First-principles data

Mo(110) with Al in a quarter of its top layer by RPBE (remark: the added element's arrangement is assumed) => work function 4.3 eV